First-principles data

GeSi3C3Sn (#156) (+1% uniaxial strain along [1-100], other dimensions held) was studied in MACE-MPA-0 (machine-learned potential) (remark: doubtful: it relaxed to a cell whose proportions differ from the given one's by over 8%), where its elastic strain energy equals 0.789 meV/atom and its uniaxial normal stress (compression negative) equals 1.769 GPa.

Si4C3Ge (#215) was studied in PBE (remark: doubtful), where its DOS near EF (about ±0.2 eV) equals 0.112 states/eV per atom.

Within PBEsol, RhCo3Ni4Al8 (#123) (+2.4% uniaxial strain along [001], other dimensions held) is found to have a DOS near EF (about ±0.4 eV) of 0.507 states/eV per atom.

ordered Sc0.5In0.5N (#166) was studied in WC, where its lowest zone-centre optic mode frequency (negative when imaginary) equals 134.0 1/cm.

Within PBE, MnCrB7C (#6) (remark: doubtful: it includes the strain energy of another functional's geometry) is found to have a ΔEf of -0.15 eV/atom.

Nb2CGa MAX phase (#194) was studied in PBE, where its DOS near EF (about ±0.2 eV) equals 0.447 states/eV per atom.

ordered HgSe0.5Te0.5 (#166) was studied in r2SCAN, where its theoretical density equals 9.681 g/cm^3, its avg. NN distance rNN equals 2.937 angstrom, its lattice parameter a equals 4.184 angstrom, its unit-cell edge length c equals 20.62 angstrom and its average Hg-site bond length (6 nearest neighbors) equals 2.966 angstrom.

Within PBE+D3(BJ), TaSnS4 (#187) (remark: without LO-TO splitting) is found to have a highest Γ-point phonon frequency of 382 1/cm.

HgTlAlTe4 (#82) was studied in PET-OMAD-S (machine-learned potential), where its ΔEf equals -0.21 eV/atom.

CuZn2ScSe4 (I-42m) was studied in LDA, where its Debye temperature from elastic wave velocities equals 228.3 K.

CaAu2Se4 (#88) was studied in PBEsol, where its calculated minimum direct band gap equals 0.435 eV.

Within PBE, a nanosheet of P (-0.8% biaxial strain in its plane) is found to have a lowest zone-centre optic mode frequency (negative when imaginary) of 134.0 1/cm.